We ran vdW-DF3-opt2 on intermetallic BaSn₂ (P6₃/mmc) (remark: doubtful: it includes the strain energy of another functional's geometry) and found that its ΔH_f is -0.6 eV atom⁻¹.

When C2 Ge1 S1 Zr4 (P6̄m2) is calculated with HSE06 hybrid DFT (remark: doubtful: it includes the strain energy of another functional's geometry), the ΔH_f is -1.2 eV atom⁻¹.

When intermetallic GdTi₂Mn₃ (P4/mmm) is calculated with MACE-MPA-0 (machine-learned potential) (remark: not the ground state), the ΔH_f is 0.0 eV atom⁻¹.

We ran r2SCAN meta-GGA on Ag1 Br1 Cl3 Na3 (Pm3̄m) and found that its ΔH_f is -1.7 eV atom⁻¹.